With transition-state theory on optB88-vdW//r²SCAN+rVV10 (no better than guessing on published processes), we obtain for the initial uptake of MoOCl4 after the inhibitor acetylacetone (enol) (100 Pa; a layer with a one-molecule gap in each cell wherever it stays) on pair of bare W(110) and, as its reference, amorphous SiO₂ with 4.1 OH/nm² (precursor at 10 Pa) (remark: r2SCAN+rVV10 missed its lab check on sticking probabilities; first steps on ideal surfaces, not a film's selectivity; one patch of a glass that a learned potential made; the slab has a lower form; this approach missed its lab check on selectivity; uptake on W(110) may be too high) a decadic logarithm of the uptake rate ratio r(W(110))/r(SiO₂) at 250 °C of 1.1, a decadic logarithm of the uptake rate ratio r(W(110))/r(SiO₂) at 400 °C of 1.9 and a decadic logarithm of the uptake rate ratio r(W(110))/r(SiO₂) at 550 °C of 2.4.